Computed values

compound	case	theory	remark	shortest Si–Si bond length [angstrom]	longest Si–Si bond [angstrom]	Si(surface)-Zr(adsorbate) bond distance [angstrom]
Si(100)-p(2×2) (clean, buckled dimers)	surface Si atom (bonded to 3 Si, and to Zr of the adsorbate; 0.1 Å below the adsorbate-free surface's top heavy atom; one of 2 alike) beside intact adsorbed Zr(NEtMe)4, coverage 0.42 per nm²	r2SCAN+rVV10	partly dissociated, with a bond stretched by over 18%	2.36	2.39	3.21